Simulation summary

| Compound | Space group | Functional | Result | experiment |
|---|---|---|---|---|
| SnHfSi2O8 | I-4 | GGA-PBEsol | density 6.871 g/cm³; mean distance to the nearest neighbour 1.737 Å; lattice constant a 4.699 Å; lattice constant c 10.54 Å; mean distance from the Sn site to its 8 nearest neighbours 2.197 Å | - |
| Td-tungsten(IV) selenide | Pmn2_1 | PBE+D3(BJ) | density 9.259 g/cm³; mean distance to the nearest neighbour 2.548 Å; lattice constant a 3.288 Å; lattice constant b 5.909 Å; lattice constant c 12.62 Å; mean distance from the Se site to its 3 nearest neighbours 2.572 Å | WSe2 (P63/mmc): density 9.32 g/cm³ |